Calculated properties

## NbSi₂ (space group P6₂22), Pᵢ migration, kick-out path with P replacing lattice Si, fastest axis [001], PH₃ and H₂ partial pressures of 1 bar each, dilute limit, compound formation neglected
RPBE + harmonic transition-state theory on rescaled r2SCAN geometries and vibrations results
remark: not checked against measurements; one saddle of the network is mostly a move of host atoms, with an assumed prefactor
log10 P (permeability in atoms/m/s, T = 100 °C): -28.4
log10 P (permeability in atoms/m/s, T = 400 °C): -5.8
log10 P (permeability in atoms/m/s, T = 800 °C): 4.9

## TiAl₃ (space group I4/mmm), Sᵢ migration, fastest direction, in the (001) plane, at 1 bar S₂, assuming a dilute solution and no compound formation
r2SCAN + harmonic transition-state theory results
remark: not checked against measurements; one saddle of the network is mostly a move of host atoms, with an assumed prefactor
log10 P (permeability in atoms/m/s, T = 100 °C): -10.9
log10 P (permeability in atoms/m/s, T = 400 °C): 1.6
log10 P (permeability in atoms/m/s, T = 800 °C): 7.4